Crystal, Space group, Case, Theory, Remark, Result
GaSb, -, under 2 GPa pressure, PBEsol, -, volume 27.5 Å³/atom
AlLaS3, #160, under 4.5 GPa pressure, PBE, -, volume 19.8 Å³/atom
NbHf5N6, #12, -0.75% biaxial strain parallel to (001), LDA, -, DOS within ~0.4 eV of E_F 0.296 states/eV per atom
AlInAsSb, #160, with the lattice vectors of InGaAsSb, PET-MAD-S 1.6 (machine-learned potential), -, G_Hill 25.04 GPa; E_Hill 65.09 GPa; single-crystal elastic constant C11 93.82 GPa; single-crystal elastic constant C12 37.88 GPa; single-crystal elastic constant C13 30.53 GPa; single-crystal elastic constant C33 101.8 GPa
NbGaC2, #186, -, PBEsol, -, computed energy band gap 0.20 eV
NiPtCoFe, #47, -0.75% biaxial strain parallel to (001), WC, -, DOS within ~0.2 eV of E_F 0.703 states/eV per atom; Fermi velocity averaged over the Fermi surface 3.475 10⁵ m/s; spin polarisation in the vicinity of the Fermi level -47.45 %; maximum local spin moment 2.912 μB
Ga5BN4Sb2, #156, -, LDA, doubtful: it includes the strain energy of another functional's geometry, heat of formation -0.27 eV/atom
CoBr2, -, "two-dimensional structure, uniaxial strain of +2.4% parallel to the shortest primitive vector, no Poisson relaxation", PBEsol, -, DOS within ~0.2 eV of E_F 1.505 states/eV per atom; spin polarisation in the vicinity of the Fermi level -91.85 %; maximum local spin moment 2.369 μB; E(ε) − E(0) 1.291 meV per atom; 2D uniaxial stress σ (positive in tension) 0.763 N/m
Al2ScN3, #8, "under uniaxial strain of +2.4% in the [100] direction, other dimensions fixed", PBE, -, mean nearest-neighbour distance 1.946 angstrom; minimum distance from Sc to its nearest neighbors 2.037 angstrom; largest Sc–ligand distance in the first coordination shell 2.159 angstrom
HfSn3O8, Pmmm, -, MACE-MPA-0 (machine-learned potential), -, heat of formation -2.29 eV/atom
Zn2SnGeO6, R3, -1.5% uniaxial strain along [0001], PBEsol+D3(BJ), -, computed energy band gap 1.50 eV
TaBi2KO6, #99, -, PBE, -, computed minimum vertical band gap 1.801 eV